Computed values

Cs2KHSe2O8 (C2/m) by HISS (remark: doubtful: it includes the strain energy of another functional's geometry) -> excess enthalpy over a mechanical mixture of C2/m Cs3HSe2O8 and C2/m K3HSe2O8 1.643 meV per atom
CsK2HSe2O8 (Cm) by HSE (remark: doubtful: the cell and its end members may not have kept one structure) -> excess enthalpy over a mechanical mixture of C2/m Cs3HSe2O8 and C2/m K3HSe2O8 6.239 meV per atom